First-principles data

We ran MACE-MPA-0 (machine-learned potential) on Ga2B2AsSb3 in R3m and found that its lowest optical phonon at the zone centre (negative if imaginary) is 41.12 cm⁻¹.
We ran HISS on Co2FeAl in Fm-3m (-1% biaxial strain in the (001) plane) and found that its lowest optical phonon at the zone centre (negative if imaginary) is 231.7 cm⁻¹.